First-principles data

Compound  Space group  System  Functional  Remark  Result
Zn(C2H5)2F* + RuOF3* → RuO(C2H5)F3* + Zn(C2H5)F* on Ru(0001)  -  -  r²SCAN+rVV10//rev-vdW-DF2  this method puts whole depositions too far uphill  ΔE of reaction with adsorbates at infinite separation -0.09 eV
amorphous InGaZnO4 (cooled at 3 K/ps)  -  O atom (bonded to 1 In, 1 Ga and 1 Zn at 1.84 to 2.19 Å), defect-free, quenched sample 1  HSE06 on r²SCAN geometries  such values missed their lab check; a learned potential made the glass  C_Q(¹⁷O) -2.57 MHz
GaN  -  phosphorus on the nitrogen site, C3v-symmetric defect, net charge 0  PBEsol at r²SCAN's lattice  -  average P–Ga bond length over 4 bonds to the defect P 2.203 Å
methylated amorphous SiO2 with 2.8 × 10¹⁴ Si-CH3/cm² and 1.4 × 10¹⁴ OH/cm² (SiOCH model)  -  reaction CoCp(CO)2 → Co(C5H5)(CO)* + CO (CoCp(CO)2 = dicarbonyl(cyclopentadienyl)cobalt), 1.45 nm² supercell  HSE06-D3(BJ)//r²SCAN+rVV10  r2SCAN+rVV10 missed its lab check on barriers; one patch of a glass that a learned potential made; the slab may have a lower form  Ea from the adsorbed state 1.90 eV; ETS relative to the separated reactants 1.08 eV
the transition state in the aqueous cleavage of the Ge-Si bond of GeH(SiH3)2-SiH3 (a cluster model of SiGe) by HF2⁻  -  3 further explicit waters, etchant at 1 mol/L, direct path with no adduct; at this point: Si-F forms, Ge-F forms, Ge-Si breaks and H transfer  B3LYP-D4/C-PCM  -  length of the Ge–Si bond to the leaving group 3.174 Å; magnitude of the imaginary vibrational frequency 144 cm^-1; Ge-F distance (forming bond) 1.911 Å; angle of the bond being formed to the leaving-group bond 161 degrees
the gas-phase reaction Cu(hfac)(NMe3) → Cu(hfac) + NMe3  -  hfac: hexafluoroacetylacetonato  CCSD(T)//PBE0-D3(BJ)  -  bond dissociation enthalpy at 298 K 165.1 kJ/mol
t-ZrO2 (P42/nmc) with 3.12% N on the anion sites and 1.56% compensating O vacancies (per O site)  -  fully relaxed Zr32O61N2 supercell  hybrid DFT (HSE06)  the same calculation in r2SCAN+rVV10 missed its lab check  mean strain-clamped static permittivity, electronic plus ionic 46.5; ε_min^S (static, smallest principal value) 19.9; intermediate principal component of the static permittivity tensor (clamped) 57.5; highest principal static relative permittivity at constant strain 62.1
gas-phase dissociation Ti(NMe2)2(OH)2 → Ti(NMe2)(OH)2 + NMe2  -  -  ωB97M-V//ωB97X-D3(BJ)  not checked against measurements  bond dissociation energy (BDE) at 0 K 2.92 eV
ZnO  -  sodium on the zinc site, -1 charge state, 1 × 10²⁰ defects per cm³, excluding scattering by free carriers, isotropic average  r²SCAN + T-matrix and Boltzmann transport  this method missed its lab check on dopants that give free carriers; the defect's scattering is probably a little low  decrease in the lattice contribution to the thermal conductivity at room temperature 17 %; extra thermal resistivity at room temperature 4.4 m K/kW
wurtzite AlN with Li on 2.08% of the cation sites and Hf on 4.17% of the cation sites  -  stress-free, one quasi-random Al45Hf2LiN48 cell  r²SCAN+rVV10  this method missed its lab check  kt2 (electromechanical coupling) 9.1 %
Y substituting for Al at the (10-14) twin boundary in corundum Al2O3  -  charge 0, one solute atom per 0.67 nm²  DFT (PBEsol)  not checked against measurements  energy change on moving the solute from a substitutional site in bulk Al2O3 to the most stable segregation site -1.88 eV
S substituting for one Cu atom at a depth of 3.6 Å in Cu(100)  -  -  RPBE on rescaled rev-vdW-DF2 geometries  the same calculation in rev-vdW-DF2 missed its lab check on pure metals  E_sub (S from H2S(g) − H2(g), Cu to Cu(s)) 1.14 eV; E_seg (vs. equivalent site 5.4 Å deep, negative when this site is preferred) 0.08 eV
β-Si3N4  -  erbium on the silicon site, Δμi = 0 for all elements, relative to the elemental phases  r²SCAN with HSE06 band edges  not converged with the cell's size; the guest's 4f shell is frozen; not checked against measurements  defect formation energy at mid-gap 1.54 eV; energetically most favorable charge state, Fermi level halfway between VBM and CBM -1 e
KNbO3(001) thin-film capacitor (polar tetragonal P4mm phase) with TiN(001) electrodes at zero bias (short circuit)  -  17 cation planes thick, ending in NbO2, rock-salt TiN strained to fit the film, abrupt single-domain model  LDA on r²SCAN+rVV10 geometries  the same calculation in r2SCAN+rVV10 missed its lab check; the electrode is strained by up to 6.0%; sensitive to the k-mesh; carriers spilled into the film in r2SCAN+rVV10, so barriers and fields reflect a pinned band edge, not the interface; includes any change in the interface's bonding  electron barrier with polarization pointing away from the electrode minus that with it pointing toward the electrode 0.02 eV
polar orthorhombic ZrO2  -  cadmium on the zirconium site, Δμi = 0 for all elements, relative to the elemental phases  r²SCAN with HSE06 band edges  not checked against measurements  defect formation energy at mid-gap 7.70 eV; energetically most favorable charge state, Fermi level halfway between VBM and CBM -2 e
2×1-reconstructed Si(100) with both atoms of each dimer terminated by one H apiece  -  reaction Si-H* + HfCp2Me2 → Si-Me* + HfH(C5H5)2Me (HfCp2Me2 = bis(cyclopentadienyl)dimethylhafnium), cell footprint 1.18 nm², gas pressure set to 10 Pa  transition-state theory on HSE06-D3(BJ)//r²SCAN+rVV10  r2SCAN+rVV10 missed its lab check on sticking probabilities; with estimated vibrations  log10 of the forward rate constant from the adsorbed state (s⁻¹) at 250 °C 0.7
an isolated pair of neutral Ge and Pb atoms  -  lowest electronic state found, classical scattering by the repulsive part of the potential, Pb striking Ge at rest, by laboratory energy  scalar-relativistic r²SCAN  not checked against measurements  nuclear stopping cross section at 385 eV 721 eV Å²; nuclear stopping cross section at 1156 eV 1420 eV Å²; nuclear stopping cross section at 3853 eV 2720 eV Å²; nuclear stopping cross section at 11558 eV 4480 eV Å²
C54 TiSi2 with Ru substituted on Ti sites at the (011) twin boundary  -  substituting on the most compressed Ti site, one solute atom per 1.13 nm², with a the shortest axis and c the longest  DFT (r2SCAN)  not checked against measurements  segregation energy relative to a substitutional site in bulk TiSi2 (negative = favorable segregation) 0.09 eV
amorphous In-Ga-Zn-O (In:Ga:Zn = 1:4:1)  -  O vacancy (charge +1; the missing O was bonded to 1 Ga and 2 Zn; nearest metals Zn at 1.6 Å, Ga at 2.0 Å, Zn at 2.2 Å, Ga at 3.2 Å and In at 3.6 Å)  hybrid DFT (HSE06)  not checked against measurements; a learned potential made the glass  relative energy E_rel (zero at the mean of the two neighboring charge states, positive for a never-stable form) 0.84 eV
amorphous TiO2 with 4.1 OH/nm²  -  reaction [C4H12NSi]* + Ru(tmm)(CO)3 → [C4H12NSi]Ru(tmm)(CO)2* + CO (Ru(tmm)(CO)3 = tricarbonyl(trimethylenemethane)ruthenium) at a full inhibitor layer of bis(dimethylamino)dimethylsilane (bound by SiMe2(NMe2)2 + H* → SiC4H12N* + C2H7N; 2.0 per nm²), less one molecule per cell,, cell footprint 1.46 nm², gas pressure set to 10 Pa  transition-state theory on rev-vdW-DF2//r²SCAN+rVV10  not checked against measurements; an unconfirmed saddle; one patch of a glass that a learned potential made; with estimated vibrations  log10 of the forward rate constant from the adsorbed state (s⁻¹) at 250 °C -7.9
single H substituting for one O in amorphous Ga–Zn oxide of composition Ga:Zn = 1:1  -  -  HISS  a learned potential made the glass; not checked against measurements; leaves out levels buried in the valence band; some of its traps are shallow in r2SCAN, and may ionise in a larger cell  σ_sites of the occupied KS defect level, charge -1 0.59 eV
AlAs  -  hydrogen in an interstitial position  DD-RSH-CAM  this method missed its lab check  ε(+1/-1) − Ev 1.12 eV; Ec − ε(+1/-1) 1.12 eV
the reaction cyclo[C(CHCH3)CHCH(O)CHCHCH]* → cyclo[C(CHCH2)CHCH(O)CHCHCH]* + H* on Mo(111)  -  -  RPBE//rev-vdW-DF2  not checked against measurements  ΔE of reaction with adsorbates at infinite separation -0.23 eV
gaseous InCl(NEt2)⁻  -  singlet, anion of: chloro(diethylamido)indium  ωB97X-D3(BJ)  -  zero-point vibrational energy (ZPVE) 3.762 eV
pair of neutral Si and K atoms in vacuum  -  zero of energy at infinitely separated atoms, lowest electronic state obtained  scalar-relativistic ωB97M-V  not checked against measurements  E_int at R = 1.6 Å 8.030 eV; E_int at R = 1.8 Å 4.056 eV; E_int at R = 2 Å 1.962 eV; E_int at R = 2.2 Å 0.588 eV; E_int at R = 2.4 Å -0.520 eV; E_int at R = 2.6 Å -1.129 eV
H2O(ads) → OH(ads) + H(ads) on Ir(111) at an O precoverage of 5.8 nm⁻²  -  surface cell area 1.03 nm²  harmonic transition-state theory on optB88-vdW//rev-vdW-DF2  the same calculation in rev-vdW-DF2 missed its lab check on clean surfaces' barriers  log10 of the forward rate coefficient in s⁻¹ at 200 °C 2.6; log10 of the forward rate coefficient in s⁻¹ at 300 °C 4.3; log10 of the forward rate coefficient in s⁻¹ at 400 °C 5.5; log10 of the backward rate constant in site⁻¹ s⁻¹ at 300 °C and unit coverages 7.4
AlN  -  defect pair of a vacant aluminum site and oxygen on the nitrogen site, lowest-energy structure taken separately for each charge  hybrid DFT (HSE06)  not checked against measurements  (-1/-2) charge transition level above the VBM at -1.5% hydrostatic volume change 2.421 eV; (-1/-2) charge transition level above the VBM at +1.5% hydrostatic volume change 2.391 eV; defect level E(-1/-2) − Ev, (001) biaxial strain of -2% 2.697 eV; defect level E(-1/-2) − Ev, (001) biaxial strain of +2% 2.099 eV; Fermi level above EV at which the stable charge state changes between -1 and -2, for the lowest-energy defect orientation at -1% strain under uniaxial stress along [100] 2.482 eV; Fermi level above EV at which the stable charge state changes between -1 and -2, for the lowest-energy defect orientation at +1% strain under uniaxial stress along [100] 2.361 eV
Ta(NH3)I3* dissociation into TaI3* + NH3* on the nitrogen-terminated (10-11) surface of ε-TaN  -  -  optB88-vdW//rev-vdW-DF2  this method puts whole depositions too far uphill  ΔE of reaction with adsorbates at infinite separation -0.66 eV
ferroelectric NbLiO3  R3c, no. 161  tungsten on the lithium site  DD-RSH-CAM  spin-orbit coupling matters here, and is left out; less sure for a partly filled d or f shell; a charge may not be stable  ε(+4/+3) − Ev 4.37 eV; Ec − ε(+4/+3) 1.92 eV; ε(+3/+2) − Ev 4.53 eV; Ec − ε(+3/+2) 1.76 eV; ε(+2/+1) − Ev 4.89 eV; Ec − ε(+2/+1) 1.40 eV
amorphous In-Ga-Zn oxide (In:Ga:Zn = 1:3:6)  -  O atom (bonded to 2 Ga and 1 Zn; 2.44 Å from the defect) at interstitial H (charge -1; as H on metal; nearest metals Ga at 1.7 Å, Zn at 1.8 Å, Ga at 2.2 Å, Ga at 2.6 Å and In at 3.5 Å)  HSE06 on r²SCAN geometries  such values missed their lab check; a learned potential made the glass; usually not the lowest form at this charge; the sign means little, as η is near 1  C_Q(¹⁷O) 4.58 MHz
O_i in a-In-Ga-O (In:Ga = 1:1)  -  charge 0, as a peroxide ion, with O bonded to Ga at 1.93 Å, Ga at 1.94 Å, and O bonded to Ga at 1.98 Å, In at 2.15 Å  DFT (r2SCAN)  a learned potential made the glass  oxygen–oxygen bond length 1.524 Å; largest harmonic vibrational wavenumber with only the defect atoms free to move 814 cm^-1; average Bader charge of those O atoms -0.72 e
SiO2/Si(111) interface  -  interstitial H (charge +1; 5.1 Å into the amorphous SiO2 from the interface; nearest its centre are H at 0.0 Å, O at 1.0 Å and O at 2.3 Å) in a stack  PBEsol on HSE06 geometries  atoms' shifts narrowly missed their lab check; one small model of the interface  initial-state O 1s BE with the defect minus that without it, for one atom 3.8 Å from the defect center 0.70 eV